{"formula": "monoclinic SnSiGe₂C", "sg": "Cm", "xc": "DFT-r2SCAN", "mean Si NN distance [Å]": 2.343, "mean Ge NN distance [Å]": 2.127}
{"formula": "monoclinic SnSi₂Ge₆C", "sg": "Cm", "xc": "DFT-r2SCAN", "mean Si NN distance [Å]": 2.379, "mean Ge NN distance [Å]": 2.290}